Simulation summary

We ran PBEsol on Rb<sub>6</sub>ClBr<sub>5</sub> in C2/m, #12 (-0.5% biaxial strain parallel to (100)) and found that its orientationally averaged effective hole mass (harmonic average) is 1.111 m0, its E<sub>strain</sub> is 0.227 meV atom⁻¹ and its avg. in-plane stress (+ = tension) is -0.183 GPa. When a two-dimensional structure of BiSbSeTe<sub>2</sub> is calculated with PBE (remark: doubtful), the EA is 4.49 eV. We ran optB88-vdW on MoSn<sub>2</sub>S<sub>6</sub> in C2/m, #12 and found that its N(E) within ~0.2 eV of E<sub>F</sub> is 0.460 states/eV per atom, its spin polarisation in the vicinity of the Fermi level is 39.27 % and its maximum local spin moment is 0.500 Bohr magnetons. We ran r2SCAN on wurtzite CdTe in P63mc (remark: doubtful: it includes the strain energy of another functional's geometry) and found that its relative energy vs. the sphalerite-type polymorph is 3.09 meV atom⁻¹. We ran PBEsol on BaPbTi2O6 in Pm (-0.5% biaxial strain in the (001) plane) and found that its calculated minimum direct band gap is 1.918 eV. When TiWC in P3m1 is calculated with TPSS, the N(E) within ~0.2 eV of E<sub>F</sub> is 0.304 states/eV per atom and the Fermi velocity averaged over the Fermi surface is 2.221 10⁵ m/s. When Co<sub>3</sub>Cu<sub>3</sub>Sb<sub>2</sub> in P4mm, #99 is calculated with PBEsol, the ρ is 9.675 g/cm3, the ⟨d<sub>NN</sub>⟩ is 2.598 Å, the lattice parameter a is 3.739 Å, the c-axis lattice parameter is 7.502 Å and the ⟨d⟩ from the Cu site to its 12 NNs is 2.672 Å. We ran r2SCAN on CaAg<sub>4</sub>PSb in R3m, #160 and found that its N(E) within ~0.2 eV of E<sub>F</sub> is 0.135 states/eV per atom. When erbium orthoniobate in I$\bar{4}$m2 (+2% (001) biaxial strain) is calculated with r2SCAN, the magnetic moment per atom is 0.50 μ_B/atom. We ran PET-OMAD-S+D3(BJ) (machine-learned potential) on CsKNiF<sub>6</sub> in F-43m, #216 and found that its bulk modulus B<sub>0</sub> is 21 GPa. When 2H-copper aluminum oxide in P6<sub>3</sub>/mmc, #194 (uniaxially strained by -1.5% along [0001]) is calculated with rigid-ion Morse (force field), the E<sub>strain</sub> is 5.517 meV atom⁻¹ and the stress along the uniaxial loading direction (positive for tension) is -12.23 GPa. We ran MACE-MPA-0 (machine-learned potential) on Pt<sub>2</sub>Ni<sub>2</sub>GeSi<sub>3</sub> in Pm, #6 and found that its volume is 14.1 A^3/atom.